PBEsol gives the band of the wag of SiH2 bonded to two Si (one mode per cell) at the reacting site after the step Si2H6(g) → Si2H5* + H* (at an adatom and the nearest rest atom (bare Si and bare Si)) on clean Si(111)-2×2 with adatoms (1.5 nm² cell) (remark: not checked against measurements; the product may have lower forms) an IR intensity per cell with the field normal to the surface of 19 km/mol.
r²SCAN+rVV10 gives the band of the Si-O stretch of O bonded to Hf and Si (mixed with the Hf-O stretch of O bonded to Hf and Si; motion of the slab's own bonds; one mode per cell) at the reacting site after the step O-Hf(C5H5)(NMe2)2* → O-HfH(C5H5)(NMe2)* + MeN=CH2 (earlier: HfCp(NMe2)3 binds at O-H and loses NMe2 as HNMe2) on α-cristobalite SiO<sub>2</sub>(101) with a single-silanol density of 4.9 nm⁻² (1.6 nm² cell) (remark: not checked against measurements; the product may have lower forms) an IR intensity per cell with the field normal to the surface of 420 km/mol.